Task: estimate the r2SCAN result for non-crystalline As40Se26Te34 (remark: a learned potential made the glass).
Answer: static dielectric constant 16.5

Task: estimate the r2SCAN result for amorphous Al77Hf23 oxynitride with 48% N (remark: a learned potential made the glass).
Answer: static dielectric constant 13.5

Task: estimate the r2SCAN result for non-crystalline Zr0.38Ge0.35Hf0.27O2 (remark: a learned potential made the glass).
Answer: static dielectric constant 15.8

Q: What does r2SCAN give for amorphous As21Se79 (remark: a learned potential made the glass)?
A: The static dielectric constant is 8.81.

Q: What does r2SCAN give for non-crystalline As50Sb12Se38 (remark: a learned potential made the glass)?
A: The static dielectric constant is 15.6.

Q: What does r2SCAN give for non-crystalline SnO2-GeO2-Ga2O3 (30.8 mol% GeO2 and 2.6 mol% Ga2O3, balance SnO2) (remark: a learned potential made the glass)?
A: The static dielectric constant is 13.7.

Q: What does r2SCAN give for non-crystalline Sn0.45In0.39Ga0.16O1.725 (remark: a learned potential made the glass)?
A: The static dielectric constant is 14.3.